formula & space group & case & lab value & functional & remark & result \\
\hline
HgZn7SeTe7 & #6 & -2% axial strain in the [001] direction & - & DFT (r2SCAN) & - & hole effective mass (harmonic mean over directions) 0.273 m_e; energy relative to the unstrained structure 3.149 meV atom⁻¹; uniaxial stress (tension positive) -1.750 GPa \\
α-Na2MoO4 & - & +1% axial strain in the [001] direction & - & rev-vdW-DF2 & - & hole effective mass (harmonic mean over directions) 5.470 m_e \\
alpha-quartz SiO2 & - & - & - & DFT (r2SCAN) & doubtful & hole effective mass (harmonic mean over directions) 3.248 m_e \\
AsTaF8 & #65 & at 1.5 gigapascals & - & PBE+D3(BJ) & doubtful & hole effective mass (harmonic mean over directions) 2.228 m_e \\
KLiNb2O6 & #160 & -0.8% isotropic strain within the (0001) plane & - & DFT (r2SCAN) & doubtful & hole effective mass (harmonic mean over directions) 2.065 m_e \\
MgZn3S2Se2 & #156 & at 8 gigapascals & - & GLLB-SC & - & hole effective mass (harmonic mean over directions) 0.409 m_e \\
ZnSeO3 & Pbca & - & - & DFT (PBEsol) & - & hole effective mass (harmonic mean over directions) 2.671 m_e \\
BaCdF4 & #123 & - & - & DFT (PBE) & doubtful & hole effective mass (harmonic mean over directions) 2.957 m_e \\
NaLiBa2As2 & #189 & +3% isotropic strain within the (10-10) plane & - & BLYP & - & hole effective mass (harmonic mean over directions) 0.288 m_e \\
K3NbO8 & I-42m & - & - & revTPSS & doubtful & hole effective mass (harmonic mean over directions) 4.154 m_e \\
BaCaTi2O6 & P4/mmm & - & - & DFT (PBE) & doubtful & hole effective mass (harmonic mean over directions) 1.234 m_e \\
ZrTi3O8 & C222 & +1.2% shear strain between [100] and [010] & - & GFN1-xTB (tight binding) & doubtful: the cells may differ in a second way, such as a distortion that only some of them made, so their differences needn't come from the stated change & hole effective mass (harmonic mean over directions) 3.651 m_e; energy relative to the unstrained structure -0.755 meV atom⁻¹; shear component of the stress tensor -0.026 GPa \\
Mo2Se3Te & #156 & +0.8% isotropic strain within the (0001) plane & - & rev-vdW-DF2 & - & hole effective mass (harmonic mean over directions) 1.153 m_e; energy relative to the unstrained structure 1.624 meV atom⁻¹; mean in-plane stress (negative in compression) 1.557 GPa \\
CdMgSSe & #156 & +1.5% isotropic strain within the (11-20) plane & - & DFT (PBEsol) & - & hole effective mass (harmonic mean over directions) 0.396 m_e; energy relative to the unstrained structure 2.596 meV atom⁻¹; mean in-plane stress (negative in compression) 1.123 GPa \\
LuAgF4 & R-3m & - & - & DFT (PBE) & doubtful & hole effective mass (harmonic mean over directions) 4.175 m_e \\
LiZnP & #216 & +0.75% axial strain in the [110] direction & - & DFT (PBEsol) & - & hole effective mass (harmonic mean over directions) 0.219 m_e; energy relative to the unstrained structure 0.314 meV atom⁻¹; uniaxial stress (tension positive) 0.985 GPa \\
K3Cl2I & #187 & - & - & DFT (PBE) & - & hole effective mass (harmonic mean over directions) 0.997 m_e \\
YSc2Ga3N6 & #156 & - & - & DFT (PBEsol) & - & hole effective mass (harmonic mean over directions) 0.617 m_e \\
LiBiO3 & #167 & - & - & DFT (PBEsol) & doubtful & hole effective mass (harmonic mean over directions) 2.643 m_e \\
Na2H3CO4F & #11 & +2% isotropic strain within the (010) plane & - & DFT (PBEsol) & doubtful & hole effective mass (harmonic mean over directions) 5.963 m_e \\
Sc2Al3BN6 & Cm & - & - & DFT (r2SCAN) & doubtful & hole effective mass (harmonic mean over directions) 3.742 m_e \\
GaSc2N3 & #156 & - & - & DFT (LDA) & doubtful & hole effective mass (harmonic mean over directions) 2.586 m_e \\
CsAgO & #139 & - & - & TPSS & doubtful & hole effective mass (harmonic mean over directions) 2.541 m_e \\
half-Heusler TaFeSb & F-43m & +1.5% uniaxial strain along [110] & - & GLLB-SC & doubtful & hole effective mass (harmonic mean over directions) 0.977 m_e \\
SiWO5 & #107 & at 6 gigapascals & - & DFT (PBE) & doubtful & hole effective mass (harmonic mean over directions) 1.385 m_e \\
LuInTa2O8 & #3 & ε_biax = +3% in the (001) plane, all other strains zero & - & DFT (LDA) & doubtful & hole effective mass (harmonic mean over directions) 1.658 m_e \\
Mn3ZnF8 & #111 & - & - & DFT (PBEsol) & - & hole effective mass (harmonic mean over directions) 3.475 m_e; maximum local spin moment 4.466 μ_B \\
SnSi3O8 & Pmm2 & +2% uniaxial strain along [001] & - & DFT (PBE) & - & hole effective mass (harmonic mean over directions) 1.381 m_e; energy relative to the unstrained structure 5.040 meV atom⁻¹; uniaxial stress (tension positive) 8.745 GPa \\
InNbO4 & P-4m2 & at 2 GPa & - & DFT (LDA) & - & hole effective mass (harmonic mean over directions) 1.533 m_e \\
CdZnSnO4 & #26 & at 4 gigapascals & - & PW91 & doubtful & hole effective mass (harmonic mean over directions) 2.574 m_e \\
Ga4Al2P5As & #25 & - & - & DFT (PBEsol) & - & hole effective mass (harmonic mean over directions) 0.233 m_e; arithmetic mean of the Voigt and Reuss shear moduli 48.80 GPa; Young's modulus (Voigt–Reuss–Hill average) 122.4 GPa; VRH Poisson's ratio 0.254; hardness (Vickers, empirical estimate) 7.368 GPa \\
cubic CsPbCl3 & Pm-3m & - & shear modulus 5.67 GPa (cubic perovskite, 323 K, Hill average of single-crystal constants, pulse ultrasonic elastic constants) & RPBE & - & hole effective mass (harmonic mean over directions) 0.273 m_e; arithmetic mean of the Voigt and Reuss shear moduli 8.70 GPa; Young's modulus (Voigt–Reuss–Hill average) 22.55 GPa; elastic modulus C11 39.43 GPa; elastic modulus C12 7.97 GPa \\